Simulation summary

GeSb2S4, sheet, -0.5% biaxial strain in its plane by optB88-vdW (remark: doubtful) => electron affinity 4.9 eV
monoclinic SnSiO4 (C2), ε_biax = +3% in the (100) plane, all other strains zero by vdW-DF-cx => calculated smallest direct gap 2.270 eV